First-principles data

Within PBEsol, PdLa<sub>2</sub>O<sub>2</sub> (I4/mmm) is found to have a lowest optical phonon at the zone centre (negative if imaginary) of 47.16 cm⁻¹.
Al<sub>4</sub>Rh<sub>3</sub> (R-3m) was studied in MACE-MPA-0 (machine-learned potential), where its lowest optical phonon at the zone centre (negative if imaginary) equals 121.5 cm⁻¹.